Simulation summary

Formula, Symmetry, Method, "Energy of mixing ΔE_mix (reference states: Ce2Pt2In and Ce2Cu2In, both in space group P4/mbm) [meV atom⁻¹]"
In2PtCu3Ce4, Amm2, GGA-PBEsol, -12.51